Calculated properties

Q: What does r²SCAN give for TaNbVRh (P4mm)?
A: The interband ε$_{2}$ at 3 eV is 19 and the interband ε$_{2}$ at 5 eV is 14.

Task: estimate the HSE06 result for Zn2PAt (I-42d).
Answer: calculated smallest valence-to-conduction band separation at the same k-point 2.18 eV, calculated band gap with SOC 1.70 eV and calculated direct gap E$_{g}$,dir with spin-orbit coupling included 1.70 eV

Q: What does r²SCAN give for monoclinic Cs$_{4}$Pu$_{3}$Si$_{4}$O$_{17}$ (#12)?
A: The electron effective mass for density of states calculations is 4.5 mₑ, the electron effective density of states (Nc) at 300 K is 2.4e+20 per cm³, the spacing of the two lowest conduction bands in the spin channel of the CBM is 0.31 eV, the energy offset to the CBM of the other spin channel is 0.99 eV, the hole effective mass m$_{p}$* is 4.2 mₑ and the valence band DOS mass is 6.8 mₑ.

Task: estimate the r²SCAN result for orthorhombic Au-Zn compound Au$_{3}$Zn$_{13}$ (#38).
Answer: NN Au–Zn separation 2.68 angstrom and nearest-neighbour Zn–Zn distance 2.68 angstrom

Q: What does r²SCAN give for Ba4AlSbO8 (Cmmm)?
A: The V$_{zz}$(Al) is -4.35 ×10²¹ V/m², the electric field gradient asymmetry η at the aluminum nucleus is 0.00, the magnitude of e²qQ/h at the Al site is 15.4 MHz, the highest NQR transition frequency for Al is 4.63 MHz, the V$_{zz}$(Sb) is -5.83 ×10²¹ V/m² and the electric field gradient asymmetry η at the antimony nucleus is 0.04.

Q: What does r2SCAN+U give for triclinic NiCr$_{2}$Ti$_{3}$(PO$_{4}$)$_{6}$ (#1)?
A: The electron effective mass m* is 25.00 mₑ.

Task: estimate the r²SCAN result for monoclinic rubidium fluorosulfite (P21/m, No. 11).
Answer: fluorine 2p occupation number per atom 5.6 and occupied F 2p band center relative to the valence band maximum -3.82 eV

Task: estimate the r²SCAN result for rhombohedral Ti-Nb-Ga compound Ti$_{3}$Nb$_{2}$Ga$_{2}$ (#166).
Answer: V$_{zz}$(Nb) -3.17 ×10²¹ V/m², electric field gradient asymmetry η at the niobium nucleus 0.00, magnitude of e²qQ/h at the Nb site 24.6 MHz, highest NQR transition frequency for Nb 4.09 MHz, V$_{zz}$(Ga) 2.14 ×10²¹ V/m² and electric field gradient asymmetry η at the gallium nucleus 0.00

Task: estimate the r2SCAN+rVV10 result for tetragonal CuBe$_{2}$GaTe$_{4}$ (copper beryllium gallium telluride) (#121).
Answer: ΔE(VB1–VB2) 0.00 eV

Task: estimate the HSE06 result for RbGe3As3 (Pnma).
Answer: calculated VBM–CBM gap 1.23 eV

Q: What does r²SCAN give for hexagonal Sc-Ir-Pd-Al compound Sc$_{3}$Ir$_{2}$PdAl$_{3}$ (#189)?
A: The avg. Bader charge (Sc) is 1.61 e, the avg. Bader charge (Ir) is -3.07 e, the avg. Bader charge (Pd) is -3.21 e and the avg. Bader charge (Al) is 1.50 e.

Q: What does HSE06 give for NaCrW2O8 (P2/c)?
A: The largest sphere-integrated Cr moment magnitude is 2.44 μ_B.

Task: estimate the r2SCAN+rVV10 result for triclinic C$_{2}$H$_{10}$Ga$_{2}$Ge$_{4}$N$_{2}$O$_{12}$ (#2).
Answer: second-order elastic constant C$_{45}$ -1.8 GPa, second-order elastic constant C$_{46}$ -10.1 GPa and second-order elastic constant C$_{56}$ 0.3 GPa

Task: estimate the r²SCAN result for orthorhombic Ru$_{6}$ZnSi$_{5}$ (ruthenium zinc silicide) (#71).
Answer: V$_{zz}$(Zn) 0.43 ×10²¹ V/m², electric field gradient asymmetry η at the zinc nucleus 0.63, magnitude of e²qQ/h at the Zn site 1.27 MHz and highest NQR transition frequency for Zn 0.356 MHz

Task: estimate the r²SCAN result for tetragonal Sc-Co-Au compound Sc$_{4}$Co$_{3}$Au (#123).
Answer: total magnetic moment per atom 0.00 μB/atom

Task: estimate the r²SCAN result for SrPd3Al5 (Cmcm).
Answer: ρ × λ (worst axis) 35.8 ×10⁻¹⁶ Ω m²